DFT results

1. AlF3 (Pm-3m), +1.5% biaxial strain in the (111) plane: DFT-PBEsol lattice constant a 3.628 Å, density 2.923 g/cm³, mean distance to the nearest neighbour 1.814 Å, shortest distance from Al to its first shell of neighbours 1.814 Å, longest distance from Al to its first shell of neighbours 1.814 Å, strain normal to the (111) plane -1.388 % [experiment: unstrained AlF3 (trigonal, R-3c): density 3.1 g/cm³]
2. Ge2HfRu2Sr (Pmn2_1), -1% uniaxial strain along [010]: DFT-PBE lattice constant a 4.437 Å, lattice constant b 7.331 Å, lattice constant c 7.141 Å, density 8.773 g/cm³, mean distance to the nearest neighbour 2.609 Å, shortest distance from Ru to its first shell of neighbours 2.496 Å
3. CdMgO4Zn2 (Amm2), -1.6% uniaxial strain along [010]: DFT-PBEsol lattice constant a 3.343 Å, lattice constant b 7.728 Å, lattice constant c 8.282 Å, density 5.145 g/cm³, mean distance to the nearest neighbour 1.987 Å, shortest distance from Cd to its first shell of neighbours 2.119 Å
4. Cd4ZnTe5 (Cm): DFT-PBEsol lattice constant a 14.97 Å, lattice constant b 4.510 Å, lattice constant c 11.07 Å, density 5.883 g/cm³, mean distance to the nearest neighbour 2.731 Å, β of the conventional cell 119.4 °
5. SrCoC2O6 (C2/m): PBE+U lattice constant a 8.672 Å, lattice constant b 4.983 Å, lattice constant c 6.243 Å, β of the conventional cell 116.8 °
6. TiSnS2Se2, sheet: DFT (LDA) lattice constant a 3.483 Å, lattice constant b 6.318 Å, mean distance to the nearest neighbour 2.479 Å, height between the outermost atoms 3.162 Å, shortest distance from Se to its first shell of neighbours 2.542 Å, longest distance from Se to its first shell of neighbours 2.705 Å
7. cubic ClCsO4, +3.6% biaxial strain in the (111) plane: DFT-PBE lattice constant a 8.182 Å, density 2.828 g/cm³, mean distance to the nearest neighbour 1.789 Å, shortest distance from Cs to its first shell of neighbours 3.402 Å, longest distance from Cs to its first shell of neighbours 3.505 Å, strain normal to the (111) plane -3.757 % [experiment: unstrained ClCsO4 (cubic, F-43m): a = 7.97 Å (high-temperature phase, above 220 C); unstrained ClCsO4 (orthorhombic, Pnma): density 3.327 g/cm³ (277 K)]
8. GeSi (C2/m): DFT-PBE lattice constant a 13.16 Å, lattice constant b 3.970 Å, lattice constant c 11.22 Å, density 3.785 g/cm³, mean distance to the nearest neighbour 2.401 Å, β of the conventional cell 115.2 °
9. In2Ga2SSe3 (P3m1), -0.5% biaxial strain in the (0001) plane: PBE+D3(BJ) lattice constant a 3.822 Å, lattice constant c 16.30 Å, density 5.139 g/cm³, mean distance to the nearest neighbour 2.534 Å, shortest distance from Se to its first shell of neighbours 2.493 Å, longest distance from Se to its first shell of neighbours 2.614 Å
10. C7NbTa6 (R-3m), at 12 GPa: DFT-r2SCAN lattice constant a 3.126 Å, lattice constant c 53.59 Å, density 13.87 g/cm³, mean distance to the nearest neighbour 2.207 Å, shortest distance from C to its first shell of neighbours 2.198 Å, longest distance from C to its first shell of neighbours 2.221 Å
11. VCo2Ge (Fm-3m): DFT-PBEsol lattice constant a 5.691 Å, density 8.702 g/cm³, mean distance to the nearest neighbour 2.464 Å, shortest distance from Ge to its first shell of neighbours 2.464 Å, longest distance from Ge to its first shell of neighbours 2.464 Å
12. TiRu3O8 (C2/m): DFT-r2SCAN lattice constant a 9.063 Å, lattice constant b 6.107 Å, lattice constant c 4.549 Å, density 6.320 g/cm³, mean distance to the nearest neighbour 1.940 Å, β of the conventional cell 90.28 °
13. N3Nb2Zr (P-3m1): DFT-PBEsol lattice constant a 3.140 Å, lattice constant c 7.656 Å, density 8.107 g/cm³, mean distance to the nearest neighbour 2.208 Å
14. SSeW (P-3m1), -2.4% biaxial strain in the (0001) plane: PBE+D3(BJ) lattice constant a 3.139 Å, lattice constant c 12.58 Å, density 9.125 g/cm³, mean distance to the nearest neighbour 2.438 Å, shortest distance from S to its first shell of neighbours 2.397 Å, longest distance from S to its first shell of neighbours 2.397 Å
15. cubic BaO3Ti, at 6 GPa: DFT-PBE lattice constant a 3.987 Å, density 6.109 g/cm³, mean distance to the nearest neighbour 2.159 Å, shortest distance from Ba to its first shell of neighbours 2.819 Å, longest distance from Ba to its first shell of neighbours 2.819 Å, change in volume -3.376 % [experiment: BaO3Ti (cubic perovskite, Pm-3m) at ambient pressure: a = 4 Å (high-temperature paraelectric phase); BaO3Ti (cubic, Pm-3m) at ambient pressure: density 6.02 g/cm³]
16. P2Se3, ultrathin sheet, +1% uniaxial strain in its plane, at right angles to a shortest lattice vector: DFT-PBEsol lattice constant a 4.201 Å, lattice constant b 11.55 Å, mean distance to the nearest neighbour 2.288 Å, height between the outermost atoms 2.777 Å, shortest distance from P to its first shell of neighbours 2.280 Å, longest distance from P to its first shell of neighbours 2.323 Å
17. AlAsBi3Ga2In (Cm), -1% uniaxial strain along [010]: DFT-PBEsol lattice constant a 14.78 Å, lattice constant b 4.362 Å, lattice constant c 7.710 Å, density 6.662 g/cm³, mean distance to the nearest neighbour 2.627 Å, shortest distance from Al to its first shell of neighbours 2.557 Å
18. 2H-GaSb, +0.5% biaxial strain in the (0001) plane: DFT-PBEsol lattice constant a 4.329 Å, lattice constant c 7.088 Å, density 5.528 g/cm³, mean distance to the nearest neighbour 2.652 Å, shortest distance from Ga to its first shell of neighbours 2.652 Å, longest distance from Ga to its first shell of neighbours 2.657 Å [experiment: unstrained GaSb (F-43m): density 5.6137 g/cm³ (single crystal, 298 K)]
19. TaNiP (Pnma): DFT-PBE lattice constant a 6.118 Å, lattice constant b 3.576 Å, lattice constant c 7.114 Å
20. Ga5AlAs6 (C222), +2% biaxial strain in the (001) plane: DFT-PBE lattice constant a 5.878 Å, lattice constant b 17.63 Å, lattice constant c 5.660 Å, density 4.672 g/cm³, mean distance to the nearest neighbour 2.510 Å, shortest distance from Al to its first shell of neighbours 2.502 Å
21. RuPb2TaO6 (Fm-3m), -2% biaxial strain in the (111) plane: DFT-PBE lattice constant a 8.030 Å, density 10.18 g/cm³, mean distance to the nearest neighbour 2.156 Å, shortest distance from Pb to its first shell of neighbours 2.795 Å, longest distance from Pb to its first shell of neighbours 2.923 Å, strain normal to the (111) plane 2.513 %
22. AlO3Sc (R32), -1.2% uniaxial strain along [0001]: DFT-PBE lattice constant a 5.123 Å, lattice constant c 13.56 Å, density 3.878 g/cm³, mean distance to the nearest neighbour 1.971 Å, shortest distance from Sc to its first shell of neighbours 2.025 Å, longest distance from Sc to its first shell of neighbours 2.213 Å [experiment: unstrained AlO3Sc (perovskite, Pnma): density 4.28 g/cm³]
23. CoLi8O6 (P6_3cm), +2% uniaxial strain along [0001]: DFT-PBE lattice constant a 5.461 Å, lattice constant c 11.12 Å, density 2.434 g/cm³, mean distance to the nearest neighbour 1.903 Å, shortest distance from O to its first shell of neighbours 1.747 Å, longest distance from O to its first shell of neighbours 2.144 Å
24. Co3Cu2Ni3 (R-3m): DFT-PBE lattice constant a 3.996 Å, lattice constant c 19.52 Å, density 8.858 g/cm³, mean distance to the nearest neighbour 2.434 Å, shortest distance from Ni to its first shell of neighbours 2.427 Å, longest distance from Ni to its first shell of neighbours 2.450 Å